- CsRbSe3 in Cmc21: r2SCAN+rVV10 hole mass (along c) 2.0 m_e, hole mass (along a) 2.9 m_e, hole mass (along b) 20 m_e
- AuIn2Se4 in I-4, #82: r2SCAN+rVV10 formation energy -0.39 eV per atom
- ScAu in P21/m, #11: r2SCAN meta-GGA absorption of a small sphere in water (400 to 700 nm) 24 μm²/μm³, absorption of a small sphere in water (700 to 1350 nm) 4.7 μm²/μm³
- Zr2GeSiSe2 in P-4m2, #115: r2SCAN meta-GGA states at the Fermi level per eV per atom of its element (Zr 4d) 0.19, states at the Fermi level per eV per atom of its element (Ge 4s) 0.008, states at the Fermi level per eV per atom of its element (Ge 4p) 0.039, states at the Fermi level per eV per atom of its element (Si 3p) 0.044, states at the Fermi level per eV per atom of its element (Se 4p) 0.033
- Ba2DyNpO6 in C2/m, #12: HSE06 hybrid DFT (remark: 4f levels left out) calculated least direct gap 3.09 eV
- C7H7NO5U in P-1, #2: r2SCAN+rVV10 electrons per atom (filled shells, N 2p) 3.6, band centre from the valence band top (filled shells, N 2p) -3.80 eV, electrons per atom (filled shells, H 1s) 0.6, band centre from the valence band top (filled shells, H 1s) -5.22 eV, electrons per atom (filled shells, U 6d) 1.7, band centre from the valence band top (filled shells, U 6d) -3.55 eV
- Cs2OsF6 in P-3m1: r2SCAN meta-GGA magnetic moment 0.00 μB per atom
- Ca2Cu4ZnSi3 in P-4m2, #115: r2SCAN meta-GGA absorption of a small sphere in water (400 to 700 nm) 27 μm²/μm³, absorption of a small sphere in water (700 to 1350 nm) 5.5 μm²/μm³
- PbCrTeO6 in C2, #5: r2SCAN meta-GGA distance to the next valence band of its spin 0.26 eV
- FrAgS in Cmcm: r2SCAN + spin-orbit coupling r2SCAN gap with the coupling 2.16 eV
- Bi3TiNbO9 in P21: r2SCAN meta-GGA mean Bader basin volume (Bi) 17.9 Å³, mean Bader basin volume (Ti) 7.1 Å³, mean Bader basin volume (Nb) 9.2 Å³, mean Bader basin volume (O) 13.0 Å³
- TiRuIrGa in F-43m, #216: r2SCAN meta-GGA volume 14.0 Å³ per atom
- Li4AlCrO6 in C2, #5: HSE06 hybrid DFT calculated least direct gap 2.06 eV
- BaTaN2 in Cmce: r2SCAN meta-GGA distance to the next valence band 0.26 eV
- YIrP in P63/mmc: r2SCAN meta-GGA calculated band gap with spin-orbit coupling 0.00 eV
- Ba4MnP4 in P42/nmc, #137: r2SCAN+rVV10 magnetisation 0.13 T, spin polarisation at Fermi level 100 %
- Mg3PdIn3Ge2 in P-62m, #189: r2SCAN meta-GGA unscreened plasma energy of free electrons 4.17 eV, least unscreened plasma energy over polarisations 3.47 eV, lowest plasmon 13.36 eV, plasmonic quality −ε1/ε2 at 633 nm 0.17, sunlight absorbed by an opaque piece 36 %, daylight through a 10 nm film 13 %
- Ta2W3Mo2 in C2/m: r2SCAN meta-GGA nearest neighbours (W–Mo) 2.74 Å, nearest neighbours (Ta–W) 2.76 Å
- WMoTe2Se2 in P3m1: r2SCAN+rVV10 nearest neighbours (Mo–Se) 2.55 Å, nearest neighbours (W–Se) 2.56 Å, nearest neighbours (Mo–Te) 2.70 Å, nearest neighbours (W–Te) 2.70 Å
- Y6Fe9Al5 in I4/mcm, #140: r2SCAN meta-GGA magnetisation 0.57 T, spin polarisation at Fermi level -39 %
- Ba2Mn(HPO4)2(H2PO4)2 in P21/c: r2SCAN+U shear modulus 27.2 GPa, Young's modulus 71.0 GPa, Poisson ratio 0.31, density 3.61 g/cm³, hydrostatic bulk modulus 58.4 GPa, universal anisotropy index 0.48
- Ti4Nb2Mo in P-1: r2SCAN meta-GGA plasma frequency 3.78 eV, rms Fermi velocity 2.85 ×10⁵ m/s, resistivity times mean free path 10.7 ×10⁻¹⁶ Ω m², lowest plasma frequency 3.19 eV, highest plasma frequency 4.17 eV, resistivity times mean free path along best axis 8.69 ×10⁻¹⁶ Ω m²
- HgCdNiF6 in P-31c, #163: r2SCAN+U shifted to the HSE06 gap onset of direct absorption at 1 per μm 4.36 eV, calculated onset above band gap 0.88 eV, onset of direct absorption at 10 per μm 5.46 eV, direct absorption at 589 nm 0.00 per μm, efficiency of an ideal solar cell 0.5 μm thick by direct absorption 0.1 %
- TaNbGe2As2 in P4mm, #99: r2SCAN meta-GGA resistivity times mean free path along worst axis 44.8 ×10⁻¹⁶ Ω m²